When the reaction Ru(tmm)(CO)3 → Ru(CO)3* + tmm* (Ru(tmm)(CO)3 = tricarbonyl(trimethylenemethane)ruthenium) on bare Cu(110) (1.08 nm² cell) is calculated with r²SCAN+rVV10 (remark: this method missed its lab check on barriers; a higher saddle may lie on the way; crowded by its periodic images; the adsorbed molecule has a nearly broken bond), the ΔE‡ (from the adsorbed state) is 0.40 eV.
We ran r²SCAN+rVV10 on the reaction SiC3H9* + Cl* → SiC2H6Cl* + CH3* at a full inhibitor layer of chlorotrimethylsilane (bound by SiMe3Cl → SiC3H9* + Cl*; 2.2 per nm²) on clean TiN (100) facet (1.78 nm² cell) and found that its Si–C separation at the saddle point for the bond that breaks is 2.73 Å, its lower bound on ν$_{imag}$ of the transition state is 199 cm^-1 and its zero-point correction to the energy barrier (ΔZPE‡) is -0.07 eV.
When the reaction Mo(cht)(CO)3 → Mo(cht)(CO)2* + CO (Mo(cht)(CO)3 = tricarbonyl(cycloheptatriene)molybdenum) on monoclinic ZrO$_2$($\bar{1}$11), hydroxylated (4.5 bridging OH per nm²) (1.33 nm² cell) is calculated with rev-vdW-DF2//r²SCAN+rVV10 (remark: r2SCAN+rVV10 missed its lab check on barriers; a lower, reacted state exists; includes a rearrangement of the surface; the saddle may be that of another motion), the ΔE‡ (from the adsorbed state) is 1.96 eV.
When the reaction [C4H6O2]H* + RuO4 → [C4H6O2]ORuO2(OH)* at a full inhibitor layer of butanoic acid (bound by nPrCOOH → C4H7O2* + ½ H2; 6.3 per nm²) on bare Ru(0001) (1.57 nm² cell) is calculated with optB88-vdW//r²SCAN+rVV10 (remark: not checked against measurements), the reaction energy before product desorption, relative to the separated reactants is -1.42 eV.
We ran transition-state theory on r²SCAN+rVV10 on the reaction Hf(OiPr)4 → C12H27HfO4* + H* (by C-H scission; Hf(OiPr)4 = tetraisopropoxohafnium) at a full inhibitor layer of butanethiol (bound by BuSH → C4H9S* + ½ H2; 6.1 per nm²) on bare W(110) (1.48 nm² cell, gas at 10 Pa) (remark: not checked against measurements; from a constrained structure, not a true saddle; the inhibitors move aside, over an unknown barrier; with estimated vibrations) and found that its Arrhenius activation energy for reaction from the adsorbed state (250 °C) is 4.20 eV, its log10 of the frequency factor for reaction of the adsorbed molecule in s⁻¹ at 250 °C is 9.6, its log10 of the forward rate constant from the adsorbed state (s⁻¹) at 250 °C is -30.8 and its log10 of the reactive sticking coefficient at 250 °C is -44.8.
We ran transition-state theory on HSE06-D3(BJ)//r²SCAN+rVV10 on bis(ethylcyclopentadienyl)ruthenium adsorbed on a full inhibitor layer of (dimethylamino)trimethylsilane (bound by SiMe3(NMe2) → SiC3H9* + C2H6N*; 0.8 per nm²) on bare amorphous HfO$_2$ surface (1.19 nm² cell, gas at 10 Pa) (remark: not checked against measurements; one patch of a glass that a learned potential made; with estimated vibrations) and found that its log10 of the equilibrium fractional coverage by the intact molecule at 250 °C, ignoring reactions is -2.2.
When HfCl4 adsorbed on a full inhibitor layer of butanethiol (bound by BuSH → C4H9S* + H*; 3.6 per nm²) on clean (111) face of CoSi$_2$ exposing a Si-Co-Si triple layer (1.10 nm² cell) is calculated with transition-state theory on optB88-vdW//r²SCAN+rVV10 (remark: not checked against measurements; with estimated vibrations), the log10 of the molecular desorption rate constant in s⁻¹ at 150 °C is 11.2, the log10 of the molecular desorption rate constant in s⁻¹ at 250 °C is 12.2 and the log10 of the molecular desorption rate constant in s⁻¹ at 350 °C is 12.9.
When the reaction Si-H* + RuO4 → Si-(RuO4·H)* on Si(100)(2×1) saturated with one NH$_2$/H pair per dimer (all NH$_2$ on one side of the row) (1.18 nm² cell, gas at 10 Pa) is calculated with transition-state theory on rev-vdW-DF2//r²SCAN+rVV10 (remark: this method missed its lab check on sticking probabilities; a lower path may exist; a lower, reacted state exists; an electron probably moves on adsorption), the Arrhenius activation energy for reaction from the adsorbed state (250 °C) is 0.06 eV and the log10 of the forward rate constant from the adsorbed state (s⁻¹) at 250 °C is 11.4.
When methoxo(methyl)bis(methylcyclopentadienyl)hafnium adsorbed on 4H-SiC(0001), with one OH on each top Si atom (0.98 nm² cell, gas at 10 Pa) is calculated with transition-state theory on r²SCAN+rVV10 (remark: not checked against measurements; on the hexagonally stacked one of this polytype's two terraces), the log10 of the equilibrium fractional coverage by the intact molecule at 250 °C, ignoring reactions is -7.7.
When the reaction O-H* + MoCl5 → O-MoCl4* + HCl at a full inhibitor layer of benzoic acid (bound by PhCOOH + OH* → C7H5O2* + H2O; 3.4 per nm²) on amorphous SiO2 with 4.1 OH per nm² (1.45 nm² cell, gas at 10 Pa) is calculated with transition-state theory on optB88-vdW//r²SCAN+rVV10 (remark: not checked against measurements; a higher saddle may lie on the way; one patch of a glass that a learned potential made; the slab has a lower form; with estimated vibrations), the lg(r$_{net}$ / s⁻¹) per site, competing pathways excluded, T = 250 °C is -20.9, the lg(r$_{net}$ / s⁻¹) per site, competing pathways excluded, T = 400 °C is -16.4 and the lg(r$_{net}$ / s⁻¹) per site, competing pathways excluded, T = 550 °C is -13.5.
We ran optB88-vdW//r²SCAN+rVV10 on tricarbonyl(trimethylenemethane)ruthenium adsorbed on a full inhibitor layer of butanethiol (bound by BuSH → C4H9S* + ½ H2; 5.0 per nm²) on Mo(110) with a (2×1) array of threefold-coordinated O adatoms at a coverage of 0.5 ML (1.82 nm² cell) (remark: not checked against measurements) and found that its molecular adsorption energy (negative if bound) is -0.73 eV.
We ran rev-vdW-DF2//r²SCAN+rVV10 on diethylzinc adsorbed on a full inhibitor layer of (dimethylamino)trimethylsilane (bound by SiMe3(NMe2) + H* → SiC3H9* + C2H7N; 2.7 per nm²) on amorphous Al2O3 with 7.2 OH per nm² (1.11 nm² cell) (remark: not checked against measurements; one patch of a glass that a learned potential made; the slab has a lower form) and found that its molecular adsorption energy (negative if bound) is -0.62 eV.
We ran transition-state theory on ωB97M-V//r²SCAN+rVV10 on the reaction N-H* + Y(MeCp)3 → N-Y(MeCp)2* + MeCpH (Y(MeCp)3 = tris(methylcyclopentadienyl)yttrium) on amorphous Si$_3$N$_4$ with 4.3×10¹⁴ cm⁻² NH$_2$ and 4.3×10¹⁴ cm⁻² NH (1.16 nm² cell, gas at 10 Pa) (remark: r2SCAN+rVV10 missed its lab check on sticking probabilities; its edge-sharing tetrahedra may be unusually reactive; one patch of a glass that a learned potential made; the reference surface relaxed to a lower form; the slab has a lower form) and found that its lg(r$_{net}$ / s⁻¹) per site, competing pathways excluded, T = 150 °C is -2.6, its lg(r$_{net}$ / s⁻¹) per site, competing pathways excluded, T = 250 °C is -0.3, its lg(r$_{net}$ / s⁻¹) per site, competing pathways excluded, T = 350 °C is -0.6 and its lg(r$_{net}$ / s⁻¹) per site, competing pathways excluded, T = 450 °C is -0.8.
We ran transition-state theory on HSE06-D3(BJ)//r²SCAN+rVV10 on the reaction O-H* + Ru(EtCp)(dmpd) → O-Ru(EtCp)* + Hdmpd (Ru(EtCp)(dmpd) = (2,4-dimethylpentadienyl)(ethylcyclopentadienyl)ruthenium) on a-Ta$_2$O$_5$ with a surface OH coverage of 4.7 per nm² (1.27 nm² cell, gas at 10 Pa) (remark: not checked against measurements; one patch of a glass that a learned potential made; the slab has a lower form) and found that its base-10 logarithm of the product desorption rate constant in s⁻¹ at 250 °C is 3.5.
When the reaction C5H7O2* + H2 → Hacac + H* at a full inhibitor layer of acetylacetone (enol) (bound by Hacac → C5H7O2* + ½ H2; 2.7 per nm²) on clean Co(0001) surface (1.47 nm² cell) is calculated with rev-vdW-DF2//r²SCAN+rVV10 (remark: r2SCAN+rVV10 missed its lab check on layers' densities and losses), the ΔE‡ (from the adsorbed state) is 1.11 eV, the apparent barrier (transition state vs. separated reactants) is 1.03 eV and the reaction energy to the fully separated products, referenced to the separated reactants is 0.42 eV.
When the reaction O-H* + Hf(NMe2)4 → O-Hf(NMe2)3* + HNMe2 (with further changes of bonds; Hf(NMe2)4 = tetrakis(dimethylamido)hafnium) on GaN(0001), with OH on three in four of the top Ga atoms and H2O on the rest (1.05 nm² cell) is calculated with r²SCAN+rVV10 (remark: not checked against measurements; other bonds change too; the polar slab has an unscreened field; the slab has a lower form), the reaction energy to the fully separated products, referenced to the separated reactants is -4.04 eV.
We ran HSE06-D3(BJ)//r²SCAN+rVV10 on the reaction B2H6 → B2H5* + H* (with further changes of bonds) on germanium (100) surface, 2×1 dimer reconstruction, with one hydrogen atom on each dimer atom (1.28 nm² cell) (remark: not checked against measurements; other bonds change too) and found that its reaction energy before product desorption, relative to the separated reactants is 1.61 eV.
When the reaction MoO2Br* + H2 → MoHO2* + HBr on native Mo oxide modelled as amorphous MoO$_3$ at an OH density of 4.1 nm⁻², after the reaction O-H* + MoO$_2$Br$_2$ → O-MoO$_2$Br* + HBr (1.46 nm² cell, gas at 10 Pa) is calculated with transition-state theory on optB88-vdW//r²SCAN+rVV10 (remark: not checked against measurements; one patch of a glass that a learned potential made; the precursor's own reaction is doubtful), the Arrhenius activation energy for reaction from the adsorbed state (250 °C) is 1.30 eV, the log10 of the forward rate constant from the adsorbed state (s⁻¹) at 250 °C is -3.0, the log10 of the rate constant of the reverse reaction in s⁻¹ at 250 °C is 10.1, the k$_B$ T² d ln k$_{des}$/dT for the gaseous product at 250 °C is 0.29 eV, the base-10 logarithm of the product desorption rate constant in s⁻¹ at 250 °C is 11.9 and the log10 of the reactive sticking coefficient at 250 °C is -15.1.
When bis(ethylcyclopentadienyl)ruthenium adsorbed on clean Ir(111) surface (1.02 nm² cell) is calculated with optB88-vdW//r²SCAN+rVV10 (remark: not checked against measurements; crowded by its periodic images; the adsorbed molecule has a nearly broken bond), the molecular adsorption energy (negative if bound) is -2.47 eV.
When the reaction Hf(OtBu)4 → Hf(OtBu)3* + OtBu* (with one of the surface's OH pulled off it and onto the Hf in the product's settled form; Hf(OtBu)4 = tetrakis(tert-butoxo)hafnium) on amorphous InGaZnO4 with 6.9 OH per nm² (2.33 nm² cell) is calculated with optB88-vdW//r²SCAN+rVV10 (remark: not checked against measurements; one patch of a glass that a learned potential made; the slab has a lower form), the reaction energy with the products still adsorbed and the surface annealed, referenced to the separated reactants is -1.96 eV.
We ran optB88-vdW//r²SCAN+rVV10 on MoCl5 adsorbed on a full inhibitor layer of (dimethylamino)trimethylsilane (bound by SiMe3(NMe2) → SiC5H14N* + ½ H2; 2.0 per nm²), less one molecule per cell, on clean Rh(111) surface (0.99 nm² cell) (remark: not checked against measurements; its electronic state is in doubt; r2SCAN+rVV10's magnetism here may be an artefact) and found that its molecular adsorption energy (negative if bound) is -3.78 eV.
We ran optB88-vdW//r²SCAN+rVV10 on the reaction C4H9S* → C4H9* + S* at a full inhibitor layer of butanethiol (bound by BuSH → C4H9S* + H*; 4.4 per nm²) on bare NiSi(010), in the setting Pnma, whose b is the shortest axis (1.13 nm² cell) (remark: r2SCAN+rVV10 missed its lab check on layers' densities and losses; a lower path may exist; the slab has a lower form) and found that its activation barrier is 0.45 eV.
When the reaction Ru(tmm)(CO)3 → Ru(tmm)(CO)2* + CO (Ru(tmm)(CO)3 = tricarbonyl(trimethylenemethane)ruthenium) at a full inhibitor layer of (dimethylamino)trimethylsilane (bound by SiMe3(NMe2) + H* → SiC3H9* + C2H7N; 2.3 per nm²) on hydroxylated rutile SnO$_2$(110), with 4.7 terminal OH and 4.7 bridging OH per nm² (1.29 nm² cell, gas at 10 Pa) is calculated with transition-state theory on r²SCAN+rVV10 (remark: not checked against measurements; from a constrained structure, not a true saddle; sensitive to the slab's thickness; with estimated vibrations), the log10 of the frequency factor for reaction of the adsorbed molecule in s⁻¹ at 250 °C is 13.9 and the log10 of the forward rate constant from the adsorbed state (s⁻¹) at 250 °C is -30.3.
When MoCl5 adsorbed on a full inhibitor layer of bis(dimethylamino)dimethylsilane (bound by SiMe2(NMe2)2 → SiC4H12N* + C2H6N*; 1.3 per nm²) on uncovered cubic TaN(100) in a distorted form (1.54 nm² cell, gas at 10 Pa) is calculated with transition-state theory on r²SCAN+rVV10 (remark: not checked against measurements; its electronic state is in doubt; the ideal slab's distortion is peculiar to this cell; with estimated vibrations), the log10 of the equilibrium fractional coverage by the intact molecule at 400 °C, ignoring reactions is 0.0.